According to MVS, platinum replacing tantalum in cubic KTaO3 (substituted fraction x = 1/7) has a total magnetic moment per cell of 0.997 μB and a largest atomic spin magnetic moment of 0.290 μB. At the PET-OMat-S (machine-learned potential) level, a neutral Ga-on-Mg antisite (site 2 of 7) in Mg14GaSn [Amm2] (32-atom cell, from the pure elements) shows an energy of formation of -0.2 eV. At the MACE-MPA-0 (machine-learned potential) level, IrRh2Co3Ni2 [C2/m] shows a mean atomic volume of 12 Å³/atom. According to PET-OMat-S (machine-learned potential), a neutral native carbon interstitial in Zr4C3Si [P63/mmc] (64-atom simulation cell, with respect to the elemental phases) has an energy of formation of 0.7 eV. At the r2SCAN meta-GGA level, a neutral molybdenum vacancy (next to 4 Mo and 4 Nb) in Nb2Mo3 [R-3m] (niobium-rich, 35 atoms/cell) shows an energy of formation of 3.8 eV. According to DFT-LDA, S substituting for N in Zr6NO [R-3] (1 in 4) has a DOS within ~0.4 eV of EF of 0.683 states/eV per atom. At the r2SCAN meta-GGA level, CdHg3ZnTe5 [Imm2] shows a mean atomic volume of 34 Å³/atom. According to DFT (PBEsol), the Hf4InC2As (11-20) surface [P-6m2] (film thickness 8.3 Å) has a γ_surf of 2.3 J m⁻². At the optB88-vdW level, the K2CdCl4 (100) surface [C2/m] (film thickness 22.9 Å) shows a CBM depth below vacuum of 2.7 eV. At the HSE06 hybrid DFT level, the (11-20) surface of La3ZnN [R-3c] (14.1 Å film) shows a calculated electronic band gap of 0.0 eV. According to vdW-DF-C09, MgPdGa [I4mm] has a DOS within ~0.4 eV of EF of 0.283 states/eV per atom. At the r2SCAN meta-GGA level, tin replacing arsenic (site 2 of 3) in Ga5Al2PAs6 [I-4m2] (substituted fraction x = 1/12) (remark: doubtful) shows a substitutional energy of 1.8 eV. According to HISS, the BaAuGa (001) surface [P213] (film thickness 6.9 Å) (remark: doubtful: the gap is so narrow that the bands may be crossed or inverted) has a calculated minimum direct band gap of 0.254 eV. At the DFT-LDA level, the CaYIr2Ga (010) surface [Imm2] (film thickness 8.6 Å) shows a work function φ of 3.3 eV. At the r2SCAN+D3(BJ) level, phosphorus replacing germanium in La2GeI2 [R-3m] (substituted fraction x = 1/7) shows a lattice parameter a of 4.446 Å, a cell length c of 32.63 Å, an average distance from the dopant site to its 6 nearest neighbors of 3.052 Å and a relative change in mean atomic volume of -1.145 %. According to r2SCAN+rVV10, the Ti4Ir2Co (0001) surface [R-3m] (film thickness 13.8 Å) has a DOS within ~0.2 eV of EF of 0.592 states/eV per atom, a spin polarisation of the electronic states near the Fermi level of 36.32 % and a largest atomic spin magnetic moment of 1.493 μB. According to r2SCAN meta-GGA, Ir13AuRh2 [C2] (distant dopant pair) has a DOS within ~0.4 eV of EF of 0.936 states/eV per atom. According to N12, the SrZn2F6 (010) surface [C2/m] (film thickness 6.0 Å) has an E_vac − E_VBM of 7.4 eV. At the r2SCAN meta-GGA level, a neutral zinc-on-gallium antisite in RuPdZnGa [F-43m] (simulation box of 32 atoms) shows a DOS within ~0.4 eV of EF of 0.379 states/eV per atom. At the SCAN level, CoNi5Ga2 [I4/mmm] (remark: doubtful: it includes the strain energy of another functional's geometry) shows a formation energy of -0.2 eV atom⁻¹. At the r2SCAN+SOC level, SrPdZnGa [R3m] shows a DOS within ~0.4 eV of EF of 0.428 states/eV per atom. At the PET-OMat-S (machine-learned potential) level, aluminum replacing nickel (site 1 of 2) in CoPt3Ni2Si6 [P4mm] (substituted fraction x = 1/8) shows a substitutional energy of 1.4 eV. At the HSE06 hybrid DFT level, the V2CrMn (110) surface [Fm-3m] (film thickness 6.1 Å) (remark: doubtful: it includes the strain energy of another functional's geometry) shows a γ_surf of 3.7 J m⁻². According to rMS-RPBEl, a neutral native strontium interstitial in SrPtTeO6 [P312] (27-atom simulation cell, with respect to the elemental phases) has an energy of formation of -1.1 eV.